Computed values

We ran r2SCAN-L on trigonal GeHf$_2$C$_3$ [P3m1, trigonal] (remark: doubtful) and found that its effective mass of electrons is 0.72 mₑ.
We ran DFT-r2SCAN on α-Ti [P63/mmc] (-1.6% uniaxial strain along [1-100]) and found that its λ$_{ep}$ is 0.581 and its conduction-electron mean free path at 300 K is 2.837 nm. In experiments on unstrained Ti (P63/mmc), the electron–phonon coupling constant is 0.38 (empirical, from tunnelling, Tc and specific heat).
We ran r2SCAN+SOC on orthorhombic Pt$_2$Nb [Immm, orthorhombic] ((001) biaxial strain, ε$_∥$ = +1.6%, ε$_⊥$ = 0) and found that its calculated band gap is 0.0 eV.
When cubic AlPd [Pm$\bar{3}$m, cubic] (cell parameters taken from PdCu) is calculated with OFR2, the calculated band gap is 0.0 eV.
When Hf3MoCN3 [Amm2] is calculated with HISS+SOC, the calculated band gap is 0.0 eV.
We ran r2SCAN+D3(BJ) on triclinic ordered MgAs$_{0.5}$P$_{3.5}$ [P1, triclinic] (biaxially strained by -1% in the (001) plane) and found that its cell volume per atom is 19 A^3/atom.
When orthorhombic IrCrS [Cmcm, orthorhombic] is calculated with vdW-DF2, the cell volume per atom is 18 A^3/atom.
We ran rVV10 on trigonal Sn$_3$ZrS$_4$Se$_4$ [P3m1, trigonal] and found that its directional harmonic mean hole mass ⟨1/m$_h$*⟩⁻¹ is 0.743 mₑ.
We ran SCAN on Rb2K2BeAs2 [R-3m] (remark: doubtful) and found that its directional harmonic mean hole mass ⟨1/m$_h$*⟩⁻¹ is 1.886 mₑ.
We ran PET-OMat-S (machine-learned potential) on monoclinic AuPdPt$_{10}$ [C2/m, monoclinic] and found that its enthalpy of formation is 0.0 eV per atom.
When rhombohedral NiPdBaSi [R3m, rhombohedral] is calculated with DFT-HSE06, the lowest optical-branch frequency at the BZ center (negative for an imaginary mode) is 53.58 cm^-1.
When Mg2RuGa3 [R-3m] is calculated with DFT (LDA), the electronic density of states near the Fermi level (within about 0.2 eV) is 0.386 states/eV per atom.
We ran AM05 on trigonal TiTa$_5$C$_3$ [P3m1, trigonal] (remark: doubtful: it includes the strain energy of another functional's geometry) and found that its enthalpy of formation is -0.6 eV per atom.
When Li2H6S3O [Cm] is calculated with SevenNet-0+D3(BJ) (machine-learned potential), the maximum zone-centre vibrational frequency of the computational cell is 3752 cm^-1.
When cubic Mo$_3$Ti [Fm$\bar{3}$m, cubic] is calculated with DFT-r2SCAN (remark: without LO-TO splitting), the highest Γ-point phonon frequency is 298 cm^-1.
When rhombohedral ordered BaS$_{0.5}$Te$_{0.5}$ [R$\bar{3}$m, rhombohedral] is calculated with M06-SX, the calculated band gap is 2.3 eV.